Computed values

Ta5Ge3 (tantalum germanide) (Fmmm, No. 69), neutral vacancy on the tantalum sublattice (VTa) (4-fold site), 32-site supercell by WC → density of states within about 0.4 eV of the Fermi level 0.393 states/eV per atom
VSiC2 (R3m, No. 160) by DFT-PBE → density of states within about 0.4 eV of the Fermi level 0.487 states/eV per atom
Y2AlSi2 (yttrium aluminum silicide) (C2/m, No. 12) by r²SCAN+SOC → density of states within about 0.4 eV of the Fermi level 0.395 states/eV per atom
FePtSi4 (iron platinum silicide) (R-3m, No. 166), neutral silicon interstitial (Si_i), 24-site supercell by DFT-PBEsol → density of states within about 0.4 eV of the Fermi level 0.321 states/eV per atom
diamond-cubic germanium (Fd-3m, No. 227), substitutional arsenic dopant (AsGe), 6.25% As doping by DFT-PBEsol → density of states within about 0.4 eV of the Fermi level 0.200 states/eV per atom
hcp aluminium by DFT-PBEsol → density of states within about 0.4 eV of the Fermi level 0.420 states/eV per atom
TiTaSi4 (titanium tantalum silicide) (F222, No. 22), silicon-site gallium (GaSi) (14-fold site), on 1 of 24 sublattice sites by r²SCAN+rVV10 → density of states within about 0.4 eV of the Fermi level 0.250 states/eV per atom
NbSiC2 (R3m, No. 160), neutral interstitial oxygen (O_i), 28-site supercell by DFT-PBEsol → density of states within about 0.4 eV of the Fermi level 0.388 states/eV per atom